DFT-PBEsol gives Bi substituting for Mo in Ti3MoCN3 (Amm2) (1 in 4) a unit-cell edge length a of 3.027 angstrom, a lattice parameter b of 6.106 angstrom, a unit-cell edge length c of 8.619 angstrom, a mean dopant–neighbour distance over the 6 closest atoms of 2.288 angstrom and a lattice volume change on a per-atom basis of 4.124 %. DFT-PBEsol predicts that the (100) surface of WP2 (C2/m) (14.8 Å film) has a surface energy γ of 1.80 J/m². vdW-DF-cx gives a neutral H interstitial in SiO2 (Pna21) (24-atom cell) a net spin magnetic moment per cell of 1 Bohr magnetons and a maximum local spin moment of 0.760 Bohr magnetons. PET-OMat-S (machine-learned potential) gives SiGe$_{4}$C (Cm) a Debye temperature derived from elastic moduli of 331.5 K. MACE-MPA-0 (machine-learned potential) predicts that the (100) TiO$_{2}$-B surface (film thickness 17.5 Å) has a surface energy γ of 0.70 J/m². As measured, TiO2 (rutile, P42/mnm) has a mean surface energy of 2.2 J/m² (surface enthalpy). DFT-PBEsol gives Pt substituting for Ni in NiSc (P4/mmm) (under +3% of biaxial strain in the (001) plane, 12.5% Pt) a mean density of states in a window of roughly ±0.4 eV centred on E$_{F}$ of 0.708 states/eV per atom. LAK gives RbCd$_{3}$HgAs$_{3}$ (Pmm2) (remark: doubtful: it includes the strain energy of another functional's geometry) an energy relative to the composition-weighted average of RbHg$_{4}$As$_{3}$ and RbCd$_{4}$As$_{3}$ in their P4/mmm forms of 12.46 meV atom⁻¹. DFT (LDA) gives the (100) Mo$_{2}$AsP surface (Pmn2$_{1}$) (film thickness 8.3 Å) a workfunction of 4.48 eV.